Na3ErSc2Se6 [C2/m] | HSE06 hybrid DFT (remark: 4f levels left out) | theoretical min. direct gap 2.98 eV
CuTlSbSe3 [P21/m, #11] | r²SCAN+rVV10 | D(EF) 0.40 per eV per atom
Nb4GaS8 [F-43m, #216] | r2SCAN meta-GGA | ρ 4.59 g/cm3
C5H13KN2O9P2 [P-1] | r²SCAN+rVV10 | EFG tensor eigenvalue Vzz for K -2.54 ×10²¹ V/m² | asymmetry parameter of the electric field gradient at K 0.31 | K quadrupolar coupling constant CQ (absolute value) 3.70 MHz | highest NQR transition frequency for K 1.88 MHz
Ga3PdBa [Cmcm, #63] | r2SCAN meta-GGA | average QTAIM atomic volume of Ba 25.2 Å^3 | average QTAIM atomic volume of Pd 23.6 Å^3 | average QTAIM atomic volume of Ga 19.9 Å^3
Ir4RhV [Cmmm, #65] | r2SCAN meta-GGA | closest V–Ir contact distance 2.64 Å | closest Rh–Ir contact distance 2.65 Å
VLiO2 [C2/m, #12] | HSE06 hybrid DFT | largest unsigned sphere-projected magnetic moment among vanadium sites 1.50 μ_B
Pd6MnV [P4/mmm, #123] | r2SCAN meta-GGA | ωp 3.50 eV | r.m.s. Fermi speed 3.23 ×10⁵ m/s | λ × ρ0 14.5 ×10⁻¹⁶ Ω m² | minimum plasma frequency 2.19 eV | highest plasma frequency ωp in any direction 3.99 eV | best-axis ρλ 11.8 ×10⁻¹⁶ Ω m²